Computed values

Crystal  Method  Remark  Result
gas-phase formation of Sc(C2H5)Cl2 and Al(C2H5)2Cl from ScCl3 and Al(C2H5)3 via ligand exchange  collision-limit rate theory on ωB97M-V//ωB97X-D3(BJ)  not checked against measurements; no saddle was found, and the real rate may be far lower; the pair may be trapped as a complex  log10 of an upper bound on the rate constant in cm³ molecule⁻¹ s⁻¹ (100 °C, high-pressure limit) -11.5; log10 of an upper bound on the rate constant in cm³ molecule⁻¹ s⁻¹ (200 °C, high-pressure limit) -10.8; log10 of an upper bound on the rate constant in cm³ molecule⁻¹ s⁻¹ (300 °C, high-pressure limit) -10.4; log10 of an upper bound on the rate constant in cm³ molecule⁻¹ s⁻¹ (400 °C, high-pressure limit) -10.1
gas-phase dissociation Co(MeCp) → Co + MeCp  B2GP-PLYP-D3(BJ)//ωB97X-D3(BJ)  not checked against measurements  bond dissociation energy at 0 K 2.84 eV